DFT results

DFT-r2SCAN gives La6Zn5Si (space group Cmmm) a colour CIELAB (L*) of 82, a colour CIELAB (a*) of -1, a colour CIELAB (b*) of 3 and a colour CIELAB (C*) of 4.
DFT-r2SCAN predicts that TiIrGa2 (space group Cmcm) has a colour CIELAB (L*) of 76, a colour CIELAB (a*) of 6, a colour CIELAB (b*) of 0.00 and a colour CIELAB (C*) of 6.
DFT-r2SCAN predicts that Ni4AuAl5 (space group P4/mmm) has a colour CIELAB (L*) of 76, a colour CIELAB (a*) of 1, a colour CIELAB (b*) of -3 and a colour CIELAB (C*) of 3.
DFT-r2SCAN gives Au2NiAl (space group P4/mmm) a colour CIELAB (L*) of 80, a colour CIELAB (a*) of -6, a colour CIELAB (b*) of -3 and a colour CIELAB (C*) of 6.